DFT results

| Crystal | Space group | System | expt. | Functional | Remark | Valence band maximum below the vacuum level [eV] |
|---|---|---|---|---|---|---|
| AsGa$_5$NP$_3$ | #44 | (100) slab, film 7.5 angstroms in thickness | - | LDA | - | 5.1 |
| YScInN3 | - | (010) film, about 7 Å thick (on the ordered crystal's own axes), with La for the outermost Y | - | WC | - | 3.2 |
| HgSeTeZn | #156 | (11-20) slab, film 6.5 angstroms in thickness | - | SCAN | - | 5.7 |
| GeO$_4$Ti | #65 | (010) slab, film 6.4 angstroms in thickness | - | LDA | - | 8.0 |
| Cd$_2$HgTe$_3$ | #119 | (100) slab, film 7.1 angstroms in thickness | - | LDA | - | 5.4 |
| GeSeSnTe | #6 | nanosheet, 2L | - | rev-vdW-DF2 | doubtful | 3.7 |
| Pt$_3$S$_7$SeZr | - | nanosheet | - | GGA-PBEsol | doubtful | 6.2 |
| indium monosulfide | #194 | nanosheet, 2L | - | HSE | - | 6.6 |
| potassium hexafluorotitanate | #164 | (10-10) slab, film 19.8 angstroms in thickness | - | r²SCANh | - | 8.6 |
| alpha-quartz silica | - | (0001) slab, film 9.1 angstroms in thickness | SiO2 (amorphous): ionisation energy 9.4 eV | GGA-PBEsol | - | 8.4 |
| wurtzite cadmium selenide | #186 | (10-10) slab, film 14.8 angstroms in thickness | CdSe (wurtzite, P63mc): ionisation energy 6.62 eV (photothreshold) | LDA | - | 5.8 |
| Ga$_2$InP$_3$ | #186 | (10-10) slab, film 10.2 angstroms in thickness | - | r²SCAN | - | 5.3 |
| In$_2$NP | #156 | (11-20) slab, film 9.7 angstroms in thickness | - | HSE03 | - | 5.3 |
| InAlN2 | - | (11-20) film, about 8 Å thick (on the ordered crystal's own axes) | - | GGA-PBEsol | - | 5.4 |
| corundum-type gallium oxide | - | (0001) slab, film 6.7 angstroms in thickness | - | GGA-PBEsol | - | 7.2 |
| orthorhombic ZnSiN2 | Pna21 | (100) surface, 10.5 Å film | - | GGA-PBE | - | 5.6 |
| AlInN$_6$Sc$_4$ | #65 | (010) slab, film 6.7 angstroms in thickness | - | GGA-PBEsol | - | 3.8 |
| AlN$_3$Sc$_2$ | #164 | (10-10) slab, film 10.8 angstroms in thickness | - | GGA-PBE | - | 4.0 |
| ZnS | - | (110) film, about 10 Å thick, with Te for the outermost S | - | HSEsol | - | 5.1 |
| Na3BiO4 | I-42m | (100) surface, 5.2 Å film | - | LDA | - | 5.8 |
| MgO$_3$Zn$_2$ | #36 | (100) slab, film 4.9 angstroms in thickness | - | WC | - | 6.3 |
| Cd₃SSeTe(112̄0) slab | P3m1, no. 156 | t_film = 6.5 Å | - | GGA-PBEsol | - | 5.6 |
| Al$_2$InN$_3$ | #156 | (11-20) slab, film 4.9 angstroms in thickness | - | r²SCAN | - | 5.1 |
| brucite-type CdH$_2$O$_2$ | - | nanosheet, 3L | - | HSE06@PBE | - | 5.6 |